Crystal & Space group & Method & Calculated band gap with spin-orbit coupling [eV] \\
\hline
Rh2SbAs & Pmc21 & r2SCAN & 0.00 \\
CoRh2Pt9 & P4/mmm & r2SCAN & 0.00 \\